First-principles data

compound & symmetry & system & theory & remark & result \\
\hline
Ti2MnCdC & P4/mmm, #123 & - & PBEsol & - & DOS within ~0.4 eV of EF 0.776 states/eV per atom; GH 92.24 GPa; Young's modulus (Voigt–Reuss–Hill average) 236.8 GPa; C11 352.1 GPa; C12 50.60 GPa; C13 113.7 GPa \\
KV2Br6 & P-31m, #162 & ferromagnetic & LDA & - & DOS within ~0.4 eV of EF 0.718 states/eV per atom; near-EF spin polarization 100 %; maximum local spin moment 2.259 μ_B \\
C12H12Br4CuN2 & P-1 & on the lattice of C12H12Cl4CuN2 & LDA & doubtful: a missing or small moment may come from starting with too little spin, or none & DOS within ~0.4 eV of EF 0.082 states/eV per atom \\
WAl12 & Im-3, #204 & - & HSE06 & - & DOS within ~0.4 eV of EF 0.251 states/eV per atom \\
MnAg5Al & P4/mmm, #123 & - & HSE12 & - & DOS within ~0.4 eV of EF 0.257 states/eV per atom; maximum local spin moment 4.765 μ_B \\
Pt2Al & Pmma, #51 & (001) in-plane biaxial strain of +1.5% & TASK & - & DOS within ~0.4 eV of EF 0.228 states/eV per atom \\
palladium(II) chloride & Pa-3, #205 & - & r2SCAN & - & DOS within ~0.4 eV of EF 0.662 states/eV per atom \\
KHf3O2 & Immm, #71 & - & r2SCAN & - & DOS within ~0.4 eV of EF 0.488 states/eV per atom \\
Ti2Se3Te & P-6m2, #187 & uniaxial strain ∥ [0001]: +2.4% & HSEsol & - & DOS within ~0.4 eV of EF 0.297 states/eV per atom \\
SnGeC4 & P-3m1, #164 & - & MS1 & - & DOS within ~0.4 eV of EF 0.143 states/eV per atom \\
LaPt12B6 & R-3m, #166 & - & LDA & - & DOS within ~0.4 eV of EF 0.391 states/eV per atom \\
Ta3Nb2Fe & Cmmm, #65 & ferromagnetic & r2SCAN & - & DOS within ~0.4 eV of EF 1.036 states/eV per atom; near-EF spin polarization 7.59 %; maximum local spin moment 1.862 μ_B \\